Calculated properties

| compound | case | method | remark | result |
|---|---|---|---|---|
| Si(100)(2×1) with two H atoms per dimer (one on each Si) | etch step (*O)(*Si)(*SiH)SiH + HCl(g) → (*Si)(*SiH)SiHCl + *OH (HCl breaking the Si-O back bond; O inserted in one of its back bonds), 1.18 nm² cell | transition-state theory on HSE06-D3(BJ)//r2SCAN+rVV10 with a CCSD(T) cluster correction | r2SCAN+rVV10 missed its lab check on barriers | log10 of the rate of passage through the TS in s⁻¹ per free site from the gas-phase reactant at 1 Torr and 25 °C -14.3; log10 of the rate of passage through the TS in s⁻¹ per free site from the gas-phase reactant at 1 Torr and 250 °C -7.1; log10 of the rate of passage through the TS in s⁻¹ per free site from the gas-phase reactant at 1 Torr and 600 °C -3.2; log10 of the forward rate constant (s⁻¹) at 25 °C, starting from the adsorbed reactant -9.2; log10 of the forward rate constant (s⁻¹) at 250 °C, starting from the adsorbed reactant -0.2; log10 of the forward rate constant (s⁻¹) at 600 °C, starting from the adsorbed reactant 4.6 |
| α-quartz SiO₂(0001) surface with 9.7 geminal OH groups per nm² | etch step (*O)Si(OH)3 + H3PO4(g) → *OH + Si(OH)3(OPO(OH)2)(g) (H3PO4 breaking the last Si-O back bond; once the site has reacted with 1 H2O), 1.44 nm² cell | transition-state theory on r2SCAN+rVV10 | this method missed its lab check on barriers; a barrierless path may exist; a higher saddle may lie on the way; the products lie above the transition state | log10 of the rate of passage through the TS in s⁻¹ per free site from the gas-phase reactant at 1 Torr and 250 °C -3.9; log10 of the rate of passage through the TS in s⁻¹ per free site from the gas-phase reactant at 1 Torr and 600 °C -3.3; log10 of the forward rate constant (s⁻¹) at 25 °C, starting from the adsorbed reactant -11.8; log10 of the forward rate constant (s⁻¹) at 250 °C, starting from the adsorbed reactant -2.2; log10 of the forward rate constant (s⁻¹) at 600 °C, starting from the adsorbed reactant 2.9 |